First-principles data

According to r²SCAN + spin-orbit coupling, CB electrons in KB21H18 [C2, no. 5] has a Seebeck coefficient at 300 K and a carrier concentration of 1e+21 cm⁻³ of -90 uV/K.

At the r²SCAN shifted to the HSE06 gap level, Cs2Ag(CO3)2 [C2/m, no. 12] shows an absorption coefficient at 589 nm from direct transitions of 43 per μm.

At the DFT-r2SCAN level, the 197Au Mössbauer resonance in YAuGa5 [P4/mmm, no. 123] shows an Au quadrupole splitting of 0.15 mm/s, an electric field gradient V_zz at Au of 1.38 ×10²¹ V/m² and a quadrupole asymmetry parameter for gold of 0.00.

At the HSE06 + spin-orbit coupling level, an In0.6875Ga0.3125As0.25Sb0.75/InAs0.625Sb0.375 heterostructure (substrate: In0.1875Al0.8125Sb(001)) (remark: a layer has next to no gap) shows a barrier height for electrons going from In0.6875Ga0.3125As0.25Sb0.75 to InAs0.625Sb0.375 of -0.311 eV, a calculated E_g(In0.6875Ga0.3125As0.25Sb0.75) of 0.113 eV and a calculated E_g(InAs0.625Sb0.375) of 0.014 eV.

At the r²SCAN with HSE06 band edges level, a Mo-for-vanadium substitution (Mo_V) in gallium orthovanadate [Cmcm, no. 63] (at the defect's most favorable μ limit) (remark: further charges may be stable) shows a formation energy at the VBM for charge state +1 of -2.25 eV.

According to DFT-r2SCAN, the 197Au Mössbauer resonance in Sr8PtAgAu2 [P2/m, no. 10] has an Au quadrupole splitting of -0.30 mm/s, an electric field gradient V_zz at Au of -2.80 ×10²¹ V/m² and a quadrupole asymmetry parameter for gold of 0.28.

At the r²SCAN + spin-orbit coupling level, FeNi5Al6 [Cmmm, no. 65] shows a MAE per unit volume of 0.060 MJ/m³ and a MCA energy of 0.053 meV per magnetic atom.

According to DFT-r2SCAN, KFeIO6 [P312, no. 149] has a magnetization M of 0.22 μB per atom.

At the r²SCAN with HSE06 band edges level, a W-for-Nb substitution (W_Nb) in barium aluminum niobate [Fm-3m, no. 225] (at the defect's most favorable μ limit) (remark: further charges may be stable) shows a formation energy at the VBM for charge state +1 of -2.78 eV, a formation energy at the VBM for charge state 0 of 1.02 eV, a formation energy at the VBM for charge state -1 of 5.17 eV and a formation energy at the VBM for charge state -2 of 9.51 eV.

At the r²SCAN + spin-orbit coupling level, BaMgAsF [P4/nmm, no. 129] shows a σ/τ (undoped, 900 K) of 6.1e-05 ×10¹⁸ per Ω m s.

At the r²SCAN+rVV10 level, La6IrSe5 [C2/m] shows a universal anisotropic index of 0.59.

According to DFT-r2SCAN, the 197Au Mössbauer spectrum of Cu2AuPS4 [I-42m] has an Au quadrupole splitting of 2.15 mm/s, an electric field gradient V_zz at Au of 20.3 ×10²¹ V/m² and a quadrupole asymmetry parameter for gold of 0.00.

According to r²SCAN with HSE06 band edges, H at an interstitial site (H_i) in Ba6Sc2Al4O15 [P2/c, no. 13] (at the defect's most favorable μ limit) (remark: further charges may be stable) has a formation energy (E_F = E_g/2) of 0.58 eV.

According to r²SCAN with HSE06 band edges, Ba on the Pt site (Ba_Pt) in Ba5Pt2O9 [P321, no. 150] (defect at 2d (1/3, 2/3, 0.9), optimal synthesis conditions for its formation) has a formation energy (E_F = E_g/2) of 2.25 eV.

According to DFT-r2SCAN, PuNi4Cd [F-43m] has an electric field gradient V_zz at Ni of -3.30 ×10²¹ V/m², a quadrupole asymmetry parameter for nickel of 0.00, a Ni NQCC (absolute value) of 12.9 MHz, a Ni NQR frequency ν_NQR (highest line) of 6.47 MHz, an electric field gradient V_zz at Cd of -1.07 ×10²¹ V/m² and a quadrupole asymmetry parameter for cadmium of 0.00.

At the r²SCAN+rVV10 and r²SCAN level, HfZr2Se6 [P-3m1, no. 164] shows a m_pol (holes) of 0.87 m₀.